When H diffusion along the Σ9 (221)[1-10] STGB in fcc Rh is calculated with RPBE (remark: the same calculation in r2SCAN missed its lab check), the migration barrier of the interstitial H (along [1-10]) is 0.09 eV and the migration barrier of the interstitial H (along [11-4]) is 0.50 eV.
We ran PBEsol on H diffusion in bulk Ru (remark: the same calculation in r2SCAN missed its lab check) and found that its migration barrier of the interstitial H is 0.58 eV.
When H diffusion along the coincidence interface of Ru(0001) with Ti-terminated TiN(111) (16:13 supercell match, relative rotation 13.9°, with the strain (0.3% and 0.3%) applied to TiN) is calculated with PBEsol (remark: the same calculation in r2SCAN missed its lab check; an idealized interface), the migration barrier of the interstitial H (along [2-1-10]) is 0.69 eV and the migration barrier of the interstitial H (along [01-10]) is 0.69 eV.
We ran RPBE on diffusion of hydrogen atoms through the body-centred cubic molybdenum lattice (remark: the same calculation in r2SCAN missed its lab check) and found that its migration barrier of the interstitial H is 0.16 eV.
When lateral H diffusion within the coincidence-lattice interface of Rh(111) on N-terminated TiN(111) (16:13 supercell match, relative rotation 13.9°, with the strain (-0.4% and -0.4%) applied to TiN) is calculated with RPBE (remark: the same calculation in r2SCAN missed its lab check; an idealized interface), the migration barrier of the interstitial H (along [-101]) is 0.31 eV and the migration barrier of the interstitial H (along [1-21]) is 0.31 eV.